Simulation summary

HSE06 on r2SCAN geometries run on amorphous oxide with a metal composition of In:Ga:Zn = 1:3:2, O atom (bonded to 2 In and 1 Ga at 1.80 to 2.13 Å), defect-free, melt-quenched sample 6 (remark: such values missed their lab check; a learned potential made the glass) finished: ¹⁷O QCC (C_Q) = 4.31 MHz
GGA-PBEsol run on rock salt ZnO with Co on 4.17% of the cation sites, stress-free, one quasi-random Zn46Co2O48 cell (remark: not checked against measurements) finished: a = 4.262 Å
RPBE at r2SCAN's lattice run on zinc-blende ZnS, H_i defect, -1 charge state, C_2v configuration finished: mean H–Zn distance over 2 neighbors of the defect H atom in a 64-site cell with one k-point = 1.810 Å
G0W0@ωB97X-D3(BJ)//ωB97X-D3(BJ) run on gaseous RhI(CO)3, name: tricarbonyliodorhodium (remark: not checked against measurements) finished: BE of occupied level 7 (levels counted from the highest, degeneracies grouped) = 11.5 eV, BE of occupied level 8 (levels counted from the highest, degeneracies grouped) = 15.3 eV, BE of occupied level 9 (levels counted from the highest, degeneracies grouped) = 16.7 eV, BE of occupied level 10 (levels counted from the highest, degeneracies grouped) = 17.1 eV, BE of occupied level 11 (levels counted from the highest, degeneracies grouped) = 17.6 eV, BE of occupied level 12 (levels counted from the highest, degeneracies grouped) = 19.8 eV